Q: What does r²SCAN give for a Ge DB (Ge_2Si back-bonded) near SiO<sub>2</sub>/relaxed Si<sub>0.25</sub>Ge<sub>0.75</sub>(001) (0.5 Å into the Si0.25Ge0.75 from interface 2, total charge -1, reaction: Ge-H + H in a bond of the channel → bare Ge + H2) (remark: one path at one site in one model; the bonds that change differ from those named; the products have a lower arrangement; only H's modes are counted, with one too many at the saddle; the same calculation in HSE06 missed its lab check)?
A: The ZPE correction to the forward barrier (H) is -0.035 eV, the ZPE correction to the forward barrier (D) is -0.025 eV, the change in reverse barrier height due to zero-point energy, H case is -0.039 eV, the ΔZPE of the reverse barrier with deuterium is -0.028 eV, the zero-point energy contribution to ΔE of reaction, with hydrogen is 0.004 eV and the ΔE<sub>ZPE</sub> (reaction, D) is 0.003 eV.